First-principles data

Task: estimate the r²SCAN+rVV10 result for α-cristobalite SiO₂(101) (4.9 single silanols per nm²) with adsorbed NF₂ (not dissociated, surface concentration 0.61E14 cm-2) (remark: at best metastable, as a reacted form is lower in r2SCAN+rVV10).
Answer: shortest H···F hydrogen-bond distance (surface O-H donor) 2.17 angstrom and largest F-N bond length change upon adsorption 0.016 angstrom